DFT results

1. InAl2N3 (indium aluminum nitride) (space group Cmc2_1, orthorhombic): evGW0 from r2SCAN E_g^dir (evGW₀) 3.57 eV
2. Rb2Sn2O3 (rubidium tin oxide) (space group R-3m, rhombohedral): evGW0 from r2SCAN E_g^dir (evGW₀) 2.59 eV
3. H2S3Si2 (space group P-42_1c, tetragonal): evGW0 from r2SCAN E_g^dir (evGW₀) 5.53 eV
4. CF4 (carbon tetrafluoride) (space group C2/c, monoclinic): evGW0 from r2SCAN E_g^dir (evGW₀) 16.33 eV